Calculated properties

| formula | space group | system | functional | remark | electron effective mass [m0] | observed |
|---|---|---|---|---|---|---|
| Zn2Sc3AlO8 | R-3m, no. 166 | - | GGA-PBEsol | - | 0.38 | - |
| PtZr2S3Se3 | R3, no. 146 | - | r²SCAN+rVV10 | doubtful | 1.12 | - |
| hexagonal diamond Si | - | +1.5% shear strain between [11-20] and [0001] | sX-LDA | doubtful | 0.26 | unstrained Si (phase not stated): electron mass = 0.19 m_e (light electrons (smaller of two masses)) |
| CAl4Br6O | R3m, no. 160 | - | LDA | - | 0.84 | - |
| delafossite CuScO2 | R-3m, no. 166 | - | PBEsol+U | doubtful | 0.76 | - |
| CdZnHfSe4 | I-4, no. 82 | - | GGA-PBEsol | - | 0.53 | - |
| C9H6AuClN3PS3 | P-1, no. 2 | at 6 GPa | M11-L | - | 3.59 | - |
| Al3N2P | Cmc21, no. 36 | - | HSE | - | 0.37 | - |
| BaSr3Ti4O12 | Amm2, no. 38 | - | LAK | - | 0.66 | - |
| C5H4N2O3S2 | P-1, no. 2 | - | r²SCAN+rVV10 | - | 2.21 | - |
| Y2CBrCl | Cm, no. 8 | Cm order | r²SCAN+D3(BJ) | doubtful | 0.56 | - |
| GeSi5 | P-3m1, no. 164 | -2% uniaxial strain along [0001] | GFN1-xTB (tight binding) | doubtful: the gap is so narrow that the bands may be inverted | 0.34 | - |
| K2Ti4O9 | C2/m, no. 12 | at 16 GPa | r²SCAN+D3(BJ) | doubtful | 2.39 | - |
| Ca2HgO3 | P-3m1 | - | PBEsol+D3(BJ) | - | 0.36 | - |
| ZnSnO2 | Pmmn, no. 59 | - | PBEsol+D3 | - | 0.16 | - |
| C7H5IO2 | P21, no. 4 | - | LDA | - | 4.31 | - |
| Zn4AtI7 | Cm, no. 8 | - | HSE12 | doubtful | 0.38 | - |
| Ca2CN2H2 | P-3m1 | - | GGA-PBEsol | - | 0.83 | - |
| Ag4ScGaB2S8 | C2, no. 5 | - | SCAN+rVV10 | - | 0.25 | - |
| Li3NbS2Se2 | Cmm2, no. 35 | +1.6% biaxial strain in the (100) plane, other dimensions held | SCAN | - | 1.81 | - |
| SnTiBr6 | C2/m, no. 12 | - | SCAN | doubtful | 0.84 | - |
| W3MoO12 | Pmmm, no. 47 | +1.6% biaxial strain in the (010) plane | GGA-PBEsol | doubtful: the gap is so narrow that the bands may be inverted | 0.22 | - |
| CaN6 | P21/m, no. 11 | - | GGA-PBEsol | - | 1.42 | - |
| AlGa4NP4 | R3m, no. 160 | - | r²SCAN | - | 0.17 | - |